Calculated properties

- polar o-HfO2 with 6.25% of the cations replaced by Cr and 1.56% of the O sites left vacant as compensation, 0 GPa, Hf30Cr2O63 quasirandom supercell, single configuration: r2SCAN+rVV10 average Bader charge of Cr 1.87 e, average Bader charge of Hf 2.73 e, average Bader charge of O -1.36 e